Relaxed structures from a DFT study of the reaction InMe3 → InMe2* + Me* (dissociative adsorption) on bare RuO2(110)

They can include metastable forms and reference structures, such as a clean host or a free molecule. Learned potentials proposed many of the starting structures, and made any amorphous part.

A slab (C3H9InO72Ru36, net moment 8.9 μB), relaxed in r2SCAN+rVV10 with the first 36 atoms held:
121
Lattice="11.253 0 0 -4.1649 10.4539 0 0 0 25" pbc="T T F"
O 0 0 6
O 8.683 1.742 6
O 6.114 3.484 6
O 3.544 5.227 6
O 0.975 6.969 6
O -1.594 8.711 6
O 2.367 0.725 7.229
Ru 4.341 0.871 7.229
Ru 9.968 0.871 7.229
O 6.316 1.017 7.229
O -0.202 2.468 7.229
Ru 1.772 2.613 7.229
Ru 7.398 2.613 7.229
O 3.747 2.759 7.229
O 8.481 4.21 7.229
Ru -0.797 4.356 7.229
Ru 4.829 4.356 7.229
O 1.177 4.501 7.229
O 5.911 5.952 7.229
Ru 2.26 6.098 7.229
Ru 7.886 6.098 7.229
O -1.392 6.244 7.229
O 3.342 7.694 7.229
Ru -0.31 7.84 7.229
Ru 5.316 7.84 7.229
O 7.291 7.986 7.229
O 0.773 9.436 7.229
Ru -2.879 9.582 7.229
Ru 2.747 9.582 7.229
O 4.721 9.728 7.229
O 0 0 8.457
O 8.683 1.742 8.457
O 6.114 3.484 8.457
O 3.544 5.227 8.457
O 0.975 6.969 8.457
O -1.594 8.711 8.457
O 4.347 0.872 9.102
O 1.776 2.617 9.102
O -0.793 4.362 9.1
O 7.882 6.109 9.107
O 5.315 7.846 9.111
O 2.755 9.58 9.109
Ru 3.062 1.743 10.326
Ru 0.491 3.49 10.326
Ru -2.081 5.231 10.318
Ru 6.59 6.98 10.347
Ru 1.465 10.452 10.328
Ru 0.002 0.007 10.414
O 1.976 0.15 10.378
O 6.712 1.597 10.386
Ru 8.686 1.747 10.415
O -0.593 1.895 10.374
O 4.147 3.338 10.383
Ru 6.119 3.487 10.419
O 8.091 3.634 10.373
O 1.575 5.085 10.384
Ru 3.552 5.229 10.41
O 5.523 5.375 10.38
O -0.998 6.828 10.383
Ru 0.979 6.974 10.404
O 2.954 7.117 10.38
O 7.681 8.572 10.396
Ru -1.594 8.716 10.419
Ru 4.043 8.709 10.35
O 0.381 8.859 10.377
O 5.117 10.311 10.391
O 7.886 6.097 11.547
O 4.345 0.872 11.567
O 1.774 2.613 11.559
O -0.795 4.36 11.563
O 5.303 7.837 11.626
O 2.746 9.571 11.572
O 8.689 1.763 12.34
O 3.562 5.24 12.324
O 0.991 6.979 12.347
O -1.57 8.738 12.337
O -0.011 0.031 12.35
O 6.139 3.494 12.358
Ru 4.35 0.891 13.422
Ru 1.784 2.613 13.412
Ru -0.79 4.367 13.418
Ru 7.908 6.102 13.396
Ru 2.757 9.615 13.423
Ru 5.365 7.868 13.527
O 7.338 7.986 13.524
O 2.382 0.748 13.607
O 6.315 1.01 13.609
O -0.179 2.505 13.626
O 3.747 2.771 13.604
O 8.509 4.243 13.634
Ru 4.855 4.371 13.623
O 1.177 4.473 13.552
Ru 2.249 6.048 13.591
O 5.957 5.969 13.597
O -1.388 6.257 13.594
Ru -0.277 7.849 13.601
O 0.792 9.468 13.613
Ru -2.892 9.619 13.586
O 4.706 9.742 13.621
Ru 9.957 0.901 13.682
Ru 7.418 2.625 13.684
O 3.35 7.723 13.783
O 0.982 6.923 14.728
O 11.221 0.028 14.775
O 8.691 1.762 14.827
O 6.148 3.478 14.78
O 3.554 5.26 14.915
O -1.558 8.757 14.893
H 6.25 8.608 15.469
In 3.709 7.055 15.996
H -2.386 7.234 16.034
C 5.774 7.813 16.059
C -1.892 8.209 16.147
H 6.455 6.969 16.163
H -0.98 8.064 16.732
H -2.571 8.889 16.668
H 5.664 8.31 17.03
H 1.733 8.338 17.278
H 1.525 6.59 17.479
C 2.244 7.405 17.512
H 2.706 7.476 18.495
